[r²SCAN+U+rVV10] RbAgCuCl5 (space group C2/c): occupation n_3p per Cl atom = 5.5, centroid of the occupied Cl 3p PDOS (E_VBM = 0) = -1.99 eV
[r²SCAN+U] ZnVP2O7 (space group P21/c): occupation n_3d per Zn atom = 10, centroid of the occupied Zn 3d PDOS (E_VBM = 0) = -6.75 eV, occupation n_3d per V atom = 3.4, centroid of the occupied V 3d PDOS (E_VBM = 0) = -0.68 eV, occupation n_3p per P atom = 1.0, centroid of the occupied P 3p PDOS (E_VBM = 0) = -8.00 eV
[r2SCAN meta-GGA] half-Heusler ErPdSb: occupation n_5p per Sb atom = 3.7, centroid of the occupied Sb 5p PDOS (E_VBM = 0) = -3.36 eV
[r2SCAN meta-GGA] Rh3SbTe (space group Pmc21): occupation n_4d per Rh atom = 8.4, barycentre of the filled part of the Rh 4d band referenced to the Fermi energy = -2.64 eV, occupation n_5s per Sb atom = 1.5, barycentre of the filled part of the Sb 5s band referenced to the Fermi energy = -10.55 eV, occupation n_5p per Sb atom = 3.1, barycentre of the filled part of the Sb 5p band referenced to the Fermi energy = -4.49 eV
[r2SCAN meta-GGA] Y2Pt9Al16 (space group Immm): occupation n_4d per Y atom = 2.0, barycentre of the filled part of the Y 4d band referenced to the Fermi energy = -2.54 eV, occupation n_5d per Pt atom = 9.0, barycentre of the filled part of the Pt 5d band referenced to the Fermi energy = -4.49 eV, occupation n_3p per Al atom = 2.2, barycentre of the filled part of the Al 3p band referenced to the Fermi energy = -4.21 eV
[r2SCAN meta-GGA] MgSn2O3 (space group Pnma): occupation n_5s per Sn atom = 1.5, centroid of the occupied Sn 5s PDOS (E_VBM = 0) = -5.49 eV, occupation n_5p per Sn atom = 1.4, centroid of the occupied Sn 5p PDOS (E_VBM = 0) = -4.04 eV, occupation n_2p per O atom = 5.1, centroid of the occupied O 2p PDOS (E_VBM = 0) = -4.38 eV
[r2SCAN meta-GGA] Dy4Co3Ga16 (space group P4/mmm): occupation n_5d per Dy atom = 2.5, barycentre of the filled part of the Dy 5d band referenced to the Fermi energy = -2.95 eV, occupation n_3d per Co atom = 8.0, barycentre of the filled part of the Co 3d band referenced to the Fermi energy = -1.71 eV, occupation n_4s per Ga atom = 1.0, barycentre of the filled part of the Ga 4s band referenced to the Fermi energy = -6.57 eV
[r²SCAN+U] RbFeTeO6 (space group P312): occupation n_5p per Te atom = 1.2, centroid of the occupied Te 5p PDOS (E_VBM = 0) = -4.57 eV, occupation n_2p per O atom = 4.9, centroid of the occupied O 2p PDOS (E_VBM = 0) = -1.89 eV
[r²SCAN+rVV10] Li3PaTe4 (space group P2/c): occupation n_6d per Pa atom = 2.9, occupation n_5f per Pa atom = 1.7, centroid of the occupied Pa 5f PDOS (E_VBM = 0) = -0.97 eV, occupation n_5s per Te atom = 1.7, centroid of the occupied Te 5s PDOS (E_VBM = 0) = -10.14 eV, occupation n_5p per Te atom = 4.6
[r2SCAN meta-GGA] CaGaNbO5 (space group C2/c): occupation n_2p per O atom = 5.0, centroid of the occupied O 2p PDOS (E_VBM = 0) = -1.96 eV
[r2SCAN meta-GGA] Sr4AlGe3 (space group Pmm2): occupation n_3p per Al atom = 2.8, barycentre of the filled part of the Al 3p band referenced to the Fermi energy = -1.61 eV, occupation n_4s per Ge atom = 1.6, barycentre of the filled part of the Ge 4s band referenced to the Fermi energy = -8.27 eV, occupation n_4p per Ge atom = 3.6, barycentre of the filled part of the Ge 4p band referenced to the Fermi energy = -2.10 eV
[r2SCAN meta-GGA] SrVO2(PO4) (space group P21/c): occupation n_3d per V atom = 2.9, centroid of the occupied V 3d PDOS (E_VBM = 0) = -3.24 eV, occupation n_3p per P atom = 1.0, centroid of the occupied P 3p PDOS (E_VBM = 0) = -4.90 eV, occupation n_2p per O atom = 4.9, centroid of the occupied O 2p PDOS (E_VBM = 0) = -2.48 eV
[r²SCAN+U] YBi2NiO6 (space group R3): occupation n_3d per Ni atom = 8.2, centroid of the occupied Ni 3d PDOS (E_VBM = 0) = -3.03 eV, occupation n_2p per O atom = 5.0, centroid of the occupied O 2p PDOS (E_VBM = 0) = -2.87 eV
[r2SCAN meta-GGA] Zr2Fe2Ge2C (space group C2/m): occupation n_4p per Ge atom = 3.1, barycentre of the filled part of the Ge 4p band referenced to the Fermi energy = -3.94 eV, occupation n_2p per C atom = 3.4, barycentre of the filled part of the C 2p band referenced to the Fermi energy = -4.30 eV
[r2SCAN meta-GGA] FePt2Sn4 (space group R-3m): occupation n_3d per Fe atom = 6.6, barycentre of the filled part of the Fe 3d band referenced to the Fermi energy = -2.97 eV, occupation n_5d per Pt atom = 9.0, barycentre of the filled part of the Pt 5d band referenced to the Fermi energy = -4.05 eV, occupation n_5s per Sn atom = 1.5, barycentre of the filled part of the Sn 5s band referenced to the Fermi energy = -7.60 eV
[r²SCAN+rVV10] RbSmGeSe4 (space group P212121): occupation n_4p per Rb atom = 6.0, centroid of the occupied Rb 4p PDOS (E_VBM = 0) = -10.55 eV, occupation n_5d per Sm atom = 1.8, occupation n_4s per Ge atom = 1.2, centroid of the occupied Ge 4s PDOS (E_VBM = 0) = -9.42 eV, occupation n_4p per Ge atom = 2.3
[r2SCAN meta-GGA] TiIrPdZn (space group I-4m2): occupation n_3d per Ti atom = 2.9, barycentre of the filled part of the Ti 3d band referenced to the Fermi energy = -2.68 eV, occupation n_5d per Ir atom = 8.2, barycentre of the filled part of the Ir 5d band referenced to the Fermi energy = -3.02 eV, occupation n_4d per Pd atom = 9.3, barycentre of the filled part of the Pd 4d band referenced to the Fermi energy = -3.96 eV
[r²SCAN+U] Li4PbNiO6 (space group C2): occupation n_6s per Pb atom = 0.9, centroid of the occupied Pb 6s PDOS (E_VBM = 0) = -6.78 eV, occupation n_6p per Pb atom = 0.9, centroid of the occupied Pb 6p PDOS (E_VBM = 0) = -3.40 eV, occupation n_3d per Ni atom = 8.0, centroid of the occupied Ni 3d PDOS (E_VBM = 0) = -3.40 eV
[r2SCAN meta-GGA] Y4Ga2C (space group I4/mmm): occupation n_4d per Y atom = 1.9, occupation n_4s per Ga atom = 1.2, barycentre of the filled part of the Ga 4s band referenced to the Fermi energy = -6.31 eV, occupation n_4p per Ga atom = 2.5, barycentre of the filled part of the Ga 4p band referenced to the Fermi energy = -1.60 eV, occupation n_2p per C atom = 3.3
[r²SCAN+rVV10] C18H10S2 (space group P21/c): occupation n_2p per C atom = 3.1, occupation n_1s per H atom = 0.7, centroid of the occupied H 1s PDOS (E_VBM = 0) = -6.30 eV, occupation n_3p per S atom = 4.0, centroid of the occupied S 3p PDOS (E_VBM = 0) = -3.76 eV
[r2SCAN meta-GGA] shandite-type Rh3Sn2S2: occupation n_4d per Rh atom = 8.2, barycentre of the filled part of the Rh 4d band referenced to the Fermi energy = -3.13 eV, occupation n_5s per Sn atom = 1.5, barycentre of the filled part of the Sn 5s band referenced to the Fermi energy = -7.78 eV, occupation n_5p per Sn atom = 2.3, barycentre of the filled part of the Sn 5p band referenced to the Fermi energy = -4.01 eV
[r²SCAN+U+rVV10] Na2AgMnBr5 (space group Cmc21): occupation n_4d per Ag atom = 9.9, centroid of the occupied Ag 4d PDOS (E_VBM = 0) = -2.09 eV, occupation n_3d per Mn atom = 5.2, centroid of the occupied Mn 3d PDOS (E_VBM = 0) = -3.35 eV, occupation n_4p per Br atom = 5.6, centroid of the occupied Br 4p PDOS (E_VBM = 0) = -2.05 eV
[r2SCAN meta-GGA] Sc2Ru3Ga2 (space group C2/m): occupation n_3d per Sc atom = 1.8, barycentre of the filled part of the Sc 3d band referenced to the Fermi energy = -2.15 eV, occupation n_4d per Ru atom = 7.4, barycentre of the filled part of the Ru 4d band referenced to the Fermi energy = -2.27 eV, occupation n_4s per Ga atom = 1.1, barycentre of the filled part of the Ga 4s band referenced to the Fermi energy = -7.33 eV
[r2SCAN meta-GGA] ZnSnF6 (space group R-3): occupation n_3d per Zn atom = 10, centroid of the occupied Zn 3d PDOS (E_VBM = 0) = -2.20 eV, occupation n_5s per Sn atom = 0.5, centroid of the occupied Sn 5s PDOS (E_VBM = 0) = -6.22 eV, occupation n_5p per Sn atom = 0.6, centroid of the occupied Sn 5p PDOS (E_VBM = 0) = -3.59 eV
[r2SCAN meta-GGA] MgHf(SO4)3 (space group R3c): occupation n_5d per Hf atom = 1.7, centroid of the occupied Hf 5d PDOS (E_VBM = 0) = -4.72 eV, occupation n_3p per S atom = 1.2, centroid of the occupied S 3p PDOS (E_VBM = 0) = -6.27 eV, occupation n_2p per O atom = 4.9, centroid of the occupied O 2p PDOS (E_VBM = 0) = -2.98 eV
[r2SCAN meta-GGA] Ce2Sc2Si2O (space group I4/mmm): occupation n_5d per Ce atom = 2.1, barycentre of the filled part of the Ce 5d band referenced to the Fermi energy = -2.07 eV, occupation n_4f per Ce atom = 1.1, barycentre of the filled part of the Ce 4f band referenced to the Fermi energy = -0.37 eV, occupation n_3d per Sc atom = 1.7, barycentre of the filled part of the Sc 3d band referenced to the Fermi energy = -2.99 eV
[r2SCAN meta-GGA] BaRhIrGe2 (space group I-4m2): occupation n_4s per Ge atom = 1.6, barycentre of the filled part of the Ge 4s band referenced to the Fermi energy = -9.02 eV, occupation n_4p per Ge atom = 3.0, barycentre of the filled part of the Ge 4p band referenced to the Fermi energy = -3.47 eV
[r2SCAN meta-GGA] Ba3In3Ga (space group C2/m): occupation n_4s per Ga atom = 1.2, barycentre of the filled part of the Ga 4s band referenced to the Fermi energy = -6.03 eV, occupation n_4p per Ga atom = 2.6, barycentre of the filled part of the Ga 4p band referenced to the Fermi energy = -2.22 eV
[r2SCAN meta-GGA] Ta4Zn3 (space group P6/mmm): occupation n_5d per Ta atom = 4.3, barycentre of the filled part of the Ta 5d band referenced to the Fermi energy = -2.11 eV, occupation n_3d per Zn atom = 9.9, barycentre of the filled part of the Zn 3d band referenced to the Fermi energy = -7.42 eV
[r2SCAN meta-GGA] Y2Au2Sn (space group P4/mbm): occupation n_4d per Y atom = 2.1, barycentre of the filled part of the Y 4d band referenced to the Fermi energy = -2.76 eV, occupation n_5d per Au atom = 9.6, barycentre of the filled part of the Au 5d band referenced to the Fermi energy = -5.27 eV, occupation n_5s per Sn atom = 1.5, barycentre of the filled part of the Sn 5s band referenced to the Fermi energy = -7.50 eV
[r2SCAN meta-GGA] La5Ni2Cu (space group I4/mcm): occupation n_5d per La atom = 2.4, barycentre of the filled part of the La 5d band referenced to the Fermi energy = -1.53 eV, occupation n_4f per La atom = 0.2, barycentre of the filled part of the La 4f band referenced to the Fermi energy = -1.28 eV, occupation n_3d per Ni atom = 8.8, barycentre of the filled part of the Ni 3d band referenced to the Fermi energy = -1.96 eV
[r2SCAN meta-GGA] Mn3Fe (space group Cmcm): occupation n_3d per Mn atom = 5.7, barycentre of the filled part of the Mn 3d band referenced to the Fermi energy = -2.87 eV, occupation n_3d per Fe atom = 6.9, barycentre of the filled part of the Fe 3d band referenced to the Fermi energy = -1.94 eV